formula; case; method; remark; result
amorphous Al₂O₃ with 7.2×10¹⁴ OH/cm²; "reaction [C4H12NSi]* + Mo(cht)(CO)3 → [C4H12NSi]Mo(cht)(CO)2* + CO (Mo(cht)(CO)3 = tricarbonyl(cycloheptatriene)molybdenum) at a full inhibitor layer of bis(dimethylamino)dimethylsilane (bound by SiMe2(NMe2)2 + H* → SiC4H12N* + C2H7N; 1.8 per nm²), in-plane cell area 1.11 nm²"; r²SCAN+rVV10; "a spectator ligand has slipped on or left its metal; an unconfirmed saddle; one patch of a glass that a learned potential made; the slab has a lower form"; "qB(reacting N, TS) from Bader charge analysis -1.43 e; qB(reacting Mo, TS) from Bader charge analysis 1.37 e; qB(reacting C, TS) from Bader charge analysis 1.12 e"
Ru(chd)(CO)2 adsorbed on Ru(10-11); chd: 1,3-cyclohexadiene; RPBE//rev-vdW-DF2; "the same calculation in rev-vdW-DF2 missed its lab check; some starts fell apart, so it may be short-lived"; formation energy referenced to solid Ru and gas-phase CH₄, H₂O and H₂ 9.47 eV
single gas-phase pair of neutral Sc atoms; lowest electronic state found, classical scattering by the repulsive part of the potential, Sc striking Sc at rest, by laboratory energy; scalar-relativistic r²SCAN; not checked against measurements; "−(1/N)(dE/dx)_n at E = 200 eV 333 eV Å²; −(1/N)(dE/dx)_n at E = 600 eV 577 eV Å²; −(1/N)(dE/dx)_n at E = 2000 eV 964 eV Å²; −(1/N)(dE/dx)_n at E = 6000 eV 1330 eV Å²"
gaseous ZnEt2(OMe2); name: (dimethyl ether)diethylzinc; ωB97M-V without VV10//ωB97X-D3(BJ); -; dipole moment 2.93 D